LDA on r2SCAN+rVV10 geometries gives a free-standing (101) film of 6 cation layers cut from tetragonal (P42/nmc) HfO2 (indexed on a 3.6 × 3.6 × 5.2 Å cell, 1×2 cell, bare, doped with 2 La for Hf and 1 O vacancy per 89 Å² cell, dopants in the outermost cation layer) (remark: not checked against measurements; the doped film is only metastable) a solution energy (taking up hexagonal La2O3 and giving off monoclinic HfO2) of -1.557 eV per La and a change on doping in the vacuum-level step (face near the dopants minus far face) of -0.60 eV.
r2SCAN+rVV10 gives a free-standing (-111) film of 6 cation layers cut from monoclinic (P21/c) Hf0.5Zr0.5O2 (Hf and Zr in alternate planes, bare, doped with 2 La for Hf and 1 O vacancy per 44 Å² cell, dopants in the middle layers) (remark: not checked against measurements) a solution energy (taking up hexagonal La2O3 and giving off monoclinic HfO2) of 0.991 eV per La and a magnitude of the change on doping in the vacuum-level step of 0.32 eV.